First-principles data

Calculations on zinc-blende AlP [F-43m, No. 216] (-1.5% uniaxial strain along [001]) with MACE-MPA-0+D3(BJ) (machine-learned potential) yield an average volume per atom of 20 Å3/atom.

Calculations on trigonal ordered Ta0.5Nb0.5C [P3m1, No. 156] with DFT (PBE) yield a density ρ of 9.352 g/cm3, an average nearest-neighbour interatomic distance of 2.148 Å, an a of 3.720 Å and a c-axis length of 13.24 Å.

With PBE0, we obtain for orthorhombic GeSc2Te4 [Cccm, No. 66] a calculated Eg of 1.5 eV.

Calculations on hexagonal ordered In0.5Ga0.5N [P-6m2, No. 187] with DFT (PBEsol) yield a DOS within ~0.2 eV of EF of 0.024 states/eV per atom.

Calculations on tetragonal Ni2SeO [P4/mmm, No. 123] with PET-OMat-S (machine-learned potential) yield an average volume per atom of 14 Å3/atom.

With optB88-vdW, we obtain for monoclinic WZrTe4 [P21/m, No. 11] (on the lattice of WMoTe4) a DOS within ~0.4 eV of EF of 0.383 states/eV per atom.

With DFT (PBE), we obtain for delta′-NbN [P63/mmc] (-1% biaxial strain in the (10-10) plane) a DOS within ~0.2 eV of EF of 0.197 states/eV per atom and an average electron speed at the Fermi level of 4.943 10⁵ m/s.

Calculations on BaPbSn2O6 [Amm2] (+1.6% biaxial strain in the (001) plane) with DFT (PBE) yield an E_strained − E_unstrained of 5.710 meV/atom and a mean in-plane normal stress in the tension-positive convention of 3.999 GPa.

Calculations on matlockite-type LaOCl (+4.5% biaxial strain in the (100) plane) with DFT (PBE) yield a c-axis length of 7.300 Å, a density ρ of 4.998 g/cm3, an average nearest-neighbour interatomic distance of 2.655 Å, a shortest O–neighbor distance in the first coordination shell of 2.348 Å, a longest center-to-vertex distance in the O coordination polyhedron of 2.480 Å and an ε⊥ (normal to the (100) plane) of -2.770 %. Measurements on unstrained LaOCl (P4/nmm) find a density of 5.41 g/cm³. Measurements on unstrained LaOCl (PbFCl type, P4/nmm) find a = 4.113, c = 6.871 Å (X-ray diffraction).

With PET-MAD-S 1.6 (machine-learned potential), we obtain for orthorhombic ZrAlB4 [Pmmm, No. 47] a bulk elastic modulus of 180 GPa.

Calculations on orthorhombic In2AlP2As [Imm2, No. 44] (-3% uniaxial strain along [010], other dimensions held) with DFT (PBEsol) yield a hole effective mass (harmonic mean over directions) of 0.194 m_e, an E_strained − E_unstrained of 8.797 meV/atom and a longitudinal stress in uniaxial tension (+) or compression (−) of -3.884 GPa.

Calculations on Al7P4As2Sb [Cm] with SevenNet-l3i5 (machine-learned potential) (remark: without LO-TO splitting) yield a top zone-centre optical mode of 408 1/cm.

Calculations on tetragonal MgScS2I [I-4m2, No. 119] with DFT (PBEsol) yield a hole effective mass (harmonic mean over directions) of 1.030 m_e, a Hill shear modulus of 13.96 GPa, a Hill-averaged Young's modulus of 38.48 GPa, a C11 of 60.58 GPa and a C12 of 43.22 GPa.

With DFT (PBE), we obtain for orthorhombic GeZr2O6 [C222, No. 21] a conduction-band effective mass of 0.72 m_e.

With SevenNet-l3i5 (machine-learned potential), we obtain for monoclinic In7P4As2Sb [Cm, No. 8] an E_form of -0.2 eV per atom.

Calculations on tetragonal Sr2HfSnO6 [P4/mmm, No. 123] (at 12 GPa) with DFT-LDA yield a calculated Eg of 4.5 eV.

Calculations on orthorhombic GdTiSb3 [Pbcm, No. 57] with PBE+U yield an a of 13.15 Å, a b lattice parameter of 6.286 Å and a c-axis length of 6.144 Å.

With PET-MAD-S 1.6 (machine-learned potential), we obtain for orthorhombic La2AuGe3Si3 [Amm2, No. 38] (at 4 GPa) an average volume per atom of 21 Å3/atom.

Calculations on monoclinic ordered W0.5Mo0.5Te2 [Cm, No. 8] (-0.8% uniaxial strain along [010]) with rev-vdW-DF2 yield an a of 14.32 Å, a b lattice parameter of 3.513 Å, a c-axis length of 6.145 Å, a density ρ of 8.583 g/cm3, an average nearest-neighbour interatomic distance of 2.730 Å and a shortest W–neighbor distance in the first coordination shell of 2.732 Å.

With DFT (PBEsol), we obtain for rock-salt TiN [Fm-3m] (-0.75% biaxial strain in the (001) plane) a DOS within ~0.2 eV of EF of 0.397 states/eV per atom, an average electron speed at the Fermi level of 7.394 10⁵ m/s, an E_strained − E_unstrained of 2.277 meV/atom and a mean in-plane normal stress in the tension-positive convention of -5.372 GPa.

With DFT (PBEsol), we obtain for ScTaO4 [Cmc21] (+1% biaxial strain in the (001) plane) an average volume per atom of 13 Å3/atom.

Calculations on hexagonal Sb [P63/mmc, No. 194] with DFT (PBEsol) yield a DOS within ~0.2 eV of EF of 0.640 states/eV per atom and an average electron speed at the Fermi level of 12.30 10⁵ m/s.

With DFT (PBEsol), we obtain for rhombohedral Li4Fe3CoO8 [R-3m, No. 166] a spin polarisation near the Fermi level of 0.79 % and a largest single-site spin moment (m_max) of 3.579 Bohr magnetons.

Calculations on tetragonal NaLi2CuHfSe4 [P-42m, No. 111] with PET-OMat-S (machine-learned potential) yield a Hill shear modulus of 7.29 GPa, a Hill-averaged Young's modulus of 19.92 GPa, a C11 of 42.56 GPa, a C12 of 12.99 GPa, a C13 of 15.13 GPa and a C33 of 53.01 GPa.